- Ir4Ni2Pd3 intermetallic (space group Immm): PET-OMat-S (machine-learned potential) incompressibility 234 GPa
- strontium ruthenium iron oxide SrRuFeO6 (space group P312): PBEsol (remark: doubtful) incompressibility 107 GPa
- CoPdNi intermetallic (space group C2/m): PET-OMat-S (machine-learned potential) incompressibility 178 GPa
- Au5Ag6Sn (space group Immm): PET-MAD-S 1.6 (machine-learned potential) incompressibility 100 GPa
- yttrium ruthenium gallium germanide Y3RuGa3Ge2 (space group P-62m): PBEsol incompressibility 99 GPa
- BaPt2Zn2 intermetallic (space group I4/mmm): MACE-MPA-0 (machine-learned potential) incompressibility 82 GPa
- Ca2Au2Cu intermetallic (space group Immm): AM05 (remark: doubtful: it relaxed to a cell whose proportions differ from the given one's by over 8%) incompressibility 65 GPa
- yttrium hafnium nitride YHfN2 (space group R-3m): PBEsol incompressibility 225 GPa